Simulation summary

When a (110)-oriented TlTaF6 surface [Fm-3m] (film thickness 10.0 Å) is calculated with DFT-HSE06, the ionization potential is 8.94 eV.

We ran DFT-PBEsol on Ca2InGaPN [Imm2] and found that its formation energy is -0.64 eV/atom.

We ran mBEEF on a vanadium dopant on a Cr site in Cr4Ga [I4/m] (x_V = 5%) (remark: doubtful: the average over energy may be far from the value at the Fermi level itself, and can even change the other way) and found that its density of states within about 0.4 eV of the Fermi level is 0.665 states/eV per atom.

When a (110)-oriented MgSc3Au2 surface [P4/mmm] (film thickness 9.7 Å) is calculated with HISS (remark: doubtful: it includes the strain energy of another functional's geometry), the surface energy is 1.21 J/m2.

When Sr4PSbI2 [P2/m] is calculated with DFT-PBEsol, the elastic Debye temperature is 195.4 K.

When the (100) surface of Y2Cr2CSi2 [C2/m] (4.3 Å film) is calculated with DFT-r2SCAN, the surface energy is 1.98 J/m2.

When Ag4Cu [I4/m] is calculated with DFT-PBEsol, the volume is 15.7 Å³/atom.

We ran DFT (LDA) on TiAgAuGa [P4/nmm] and found that its magnetic moment is 0.03 μB/atom.